DFT results

We ran HSE06 ΔSCF on r2SCAN+rVV10 geometries on a Cl atom (bonded to In of the surface) of the adsorbed product of the step TiCl4 → TiCl3* + Cl* on bare InAs(110) (coverage 0.64 per nm²) (remark: not checked against measurements; the product may have lower forms) and found that its Cl 2p3/2 core-level shift (CLS) from the line of Cl bound to Ti in gas-phase TiCl4 is -3.75 eV.
When a Cl atom (bonded to Ta; Cl-Ta 2.35 Å) of intact adsorbed TaCl5 on OH-terminated amorphous InGaZnO4 (6.9 OH nm⁻²) (adsorbed at an areal density of 0.86/nm²) is calculated with PBEsol ΔSCF on r2SCAN+rVV10 geometries (remark: not checked against measurements; one small patch, and a learned potential made the glass; the surface is metastable, as it has a lower form; at best metastable, as a reacted form is lower; a bond of the surface opens), the core-level Cl 2p3/2 binding-energy shift relative to Cl bonded to Ta in gaseous TaCl5, a mean over 5 such atoms is -2.96 eV.
When a Cl atom (in Cl3Zr; bonded to Zr; one of 2 alike) of the adsorbed product of the step O-H* + ZrCl4 → O-ZrCl3* + HCl on OH-terminated amorphous HfO2 (6.7 OH nm⁻²) (adsorbed at an areal density of 0.84/nm²) is calculated with PBEsol ΔSCF on r2SCAN+rVV10 geometries (remark: not checked against measurements; one small patch, and a learned potential made the glass; the product may have lower forms), the Cl 2p3/2 core-level shift (CLS) from the line of Cl bound to Zr in gas-phase ZrCl4 is -2.96 eV.
When a Cl atom (in Cl3Ti; bonded to Ti, and to Pt of the surface; one of 2 alike) of the adsorbed product of the step TiCl4 → TiCl3* + Cl* on clean Pt(111) surface (adsorbed at an areal density of 0.94/nm²) is calculated with r2SCAN ΔSCF on r2SCAN+rVV10 geometries (remark: not checked against measurements; the program warned about the relaxation's electronic state; the product may have lower forms), the Cl 2p3/2 binding energy shift relative to Cl bonded to Ti in gas-phase TiCl4 (work function of the adsorbate-free surface added) is -2.08 eV, the Cl 2p3/2 BE shift, initial-state part (adsorbate-free surface WF added, reference: Cl bonded to Ti in gas-phase TiCl4) is 0.51 eV and the Cl 2p3/2 BE shift due to final-state effects, referenced to Cl bound to Ti in TiCl4 vapor (WF of the adsorbate-free surface added to the BE) is -2.59 eV.
We ran PBEsol ΔSCF on r2SCAN+rVV10 geometries on a Cl atom (bonded to W, and to Ru of the surface; one of 2 alike) of intact adsorbed WCl5 on Ru(0001), with a quarter layer of O in hcp hollows (2×2) (coverage 0.99 per nm²) (remark: not checked against measurements) and found that its Cl 2p3/2 binding energy shift relative to Cl bonded to H in gas-phase HCl (work function of the adsorbate-free surface added) is -3.42 eV.
We ran r2SCAN ΔSCF on r2SCAN+rVV10 geometries on a Cl atom (in ClMoO2; bonded to Mo, and to Zn of the surface) of reacted MoO2Cl2 (split into ClMoO2 (on O and Zn) and Cl (on Zn)) on clean wurtzite ZnO(10-10) (adsorbed at an areal density of 0.75/nm²) (remark: not checked against measurements; other products may be lower) and found that its Cl 2p3/2 core-level shift (CLS) from the line of Cl bound to Mo in gas-phase MoO2Cl2 is -2.69 eV, its initial-state component of the Cl 2p3/2 binding energy shift with respect to Cl bound to Mo in gaseous MoO2Cl2 is -1.41 eV and its core-hole screening part of the Cl 2p3/2 CLS relative to Cl bonded to Mo in an isolated MoO2Cl2 molecule is -1.28 eV.
When a Cl atom (bonded to Mo; one of 2 alike) of intact adsorbed MoO2Cl2 on Ge(100)(2×1) with 0.5 ML OH and 0.5 ML H paired on each dimer, with OH confined to one side of the row (adsorbed at an areal density of 0.78/nm²) is calculated with HSE06 ΔSCF on r2SCAN+rVV10 geometries (remark: not checked against measurements; less sure, as electrons probably drifted into a level that the hole pulls down), the Cl 2p3/2 core-level shift (CLS) from the line of Cl bound to Mo in gas-phase MoO2Cl2 is -2.91 eV.
We ran PBEsol ΔSCF on r2SCAN+rVV10 geometries on a Cl atom (in BClH3N2; bonded to B; accepting an H bond from N) of the adsorbed product of the step N-BCl2* + N2H4 → N-BCl(NHNH2)* + HCl (earlier: BCl3 binds at N-H and loses Cl as HCl) on β-Si3N4(0001) surface with 6.0 NH2 and 6.0 NH groups per nm² (adsorbed at an areal density of 0.67/nm²) (remark: not checked against measurements; the product may have lower forms) and found that its Cl 2p3/2 core-level shift (CLS) from the line of Cl bound to B in gas-phase BCl3 is -3.00 eV.